DFT results

At the HSE06 level, SrCa3S4 in P4/mmm shows a calculated band gap Eg of 3.43 eV.
At the r2SCAN+D3(BJ)-ATM level, Ca3Pt4Zn in I4/mmm shows a calculated band gap Eg of 0.00 eV.
At the PBEsol level, La2YO3 in P-3m1 (+2.4% biaxial strain in the (0001) plane, other dimensions held) shows a calculated band gap Eg of 0.00 eV.
At the HSE06 level, LiVF6 in C2/m (+1.2% uniaxial strain along [001]) shows a calculated band gap Eg of 4.95 eV.
At the HSE12 level, In6GaNAs6 in R3m shows a calculated band gap Eg of 0.00 eV.
At the r2SCAN+SOC level, Ba3Hf3Sb5P in Cm shows a calculated band gap Eg of 0.00 eV.
At the HSE06 level, ZnAc2O4 in I4/mmm shows a calculated band gap Eg of 2.39 eV.
At the HSE03 level, CsSbTe2 in R3m shows a calculated band gap Eg of 0.96 eV.
According to GLLB-SC, Na2GeN2 in I4/mmm (-1.5% biaxial strain in the (100) plane) has a calculated band gap Eg of 2.02 eV.
According to HSE06, Zn2SnTe4 in I-4 has a calculated band gap Eg of 1.19 eV.
According to HSE06, CdSiN2 in I-42d (under 15 GPa) has a calculated band gap Eg of 3.52 eV.
According to HSE06, Na3CuCl4 in I-42m has a calculated band gap Eg of 3.69 eV.
At the PBEsol+SOC level, Sr2MnSnO6 in I4/m shows a calculated band gap Eg of 0.64 eV.
At the evGW@r2SCAN level, LiGaS2 in I-42d shows a calculated band gap Eg of 5.39 eV. Measurements on LiGaS2 (Pna21) find a band gap of 4.15 eV.
According to rVV10, ordered Mg0.5Cd0.5O in R3m ((0001) plane strained biaxially by +3.6%, remaining dimensions unchanged) has a calculated band gap Eg of 0.59 eV.
According to AM05, InAlB2N4 in Pmm2 has a calculated band gap Eg of 2.23 eV.
At the HSE06 level, YInSc2Al2N6 in Cm (applied [001]–[010] shear of +3%) shows a calculated band gap Eg of 2.16 eV.
At the CAM-B3LYP level, ordered AlP0.5Sb0.5 in R3m ((10-10) plane strained biaxially by -4.5%, remaining dimensions unchanged) shows a calculated band gap Eg of 3.28 eV.
At the mBEEF level, orthorhombic LaYO3 shows a calculated band gap Eg of 4.84 eV.
At the HSE06 level, HfPbO4 in Cmmm shows a calculated band gap Eg of 2.47 eV.
At the r2SCAN level, Y2MoAl3 in R-3m shows a calculated band gap Eg of 0.00 eV.
According to LDA+U, CdZn4STe4 in I-4 has a calculated band gap Eg of 1.40 eV.
At the r2SCAN level, rutile HfO2 in P4_2/mnm shows a calculated band gap Eg of 4.53 eV. Experiment gives HfO2 (phase not stated) a band gap of 5.6 eV.
At the LDA level, In3Al3Sb2As4 in P3m1 (-1% isotropic strain within the (11-20) plane) shows a calculated band gap Eg of 0.00 eV.
At the HSE06 level, wurtzite CdSe in P63mc (+1.6% biaxial strain in the (11-20) plane, other dimensions held) shows a calculated band gap Eg of 1.43 eV. In the lab, unstrained CdSe (P63mc) shows a band gap of 1.7 eV (300 K).
At the DD-PBE0 level, CsKRb2Li4Te4 in I4mm (-0.75% isotropic strain within the (001) plane) shows a calculated band gap Eg of 3.67 eV.
At the HISS+SOC level, ScAgS2 in P3m1 shows a calculated band gap Eg of 3.11 eV.
At the TASK level, MgAl4As4Se in R3m (using the CdAl4As4Se cell parameters) shows a calculated band gap Eg of 2.36 eV.
At the PBEsol level, LiZn2GaAl in F222 shows a calculated band gap Eg of 0.00 eV.
According to DD-r2SCANH, antimonselite (Sb2Se3) has a calculated band gap Eg of 1.34 eV. When it is measured, the band gap is 1.2 eV (orthorhombic).
According to SCAN0, ScTlSnBr6 in P312 has a calculated band gap Eg of 4.46 eV.
According to PBEsol+D4, BaLaNO in R3m (+1.5% biaxial strain in the (10-10) plane, other dimensions held) has a calculated band gap Eg of 0.92 eV.